DFT-r2SCAN predicts that Bi2Ni2Nd (No. 129) has a resistivity times mean free path along worst axis of 30.4 ×10⁻¹⁶ Ω m². DFT-r2SCAN predicts that La$_3$Co$_7$B$_2$ (No. 12) has a resistivity times mean free path along worst axis of 24.0 ×10⁻¹⁶ Ω m² and a spin polarisation of current of 10 %. DFT-r2SCAN predicts that SrZnGa$_2$Ge (No. 44) has a resistivity times mean free path along worst axis of 41.8 ×10⁻¹⁶ Ω m². DFT-r2SCAN gives MoCoNi (No. 44) a resistivity times mean free path along worst axis of 16.5 ×10⁻¹⁶ Ω m².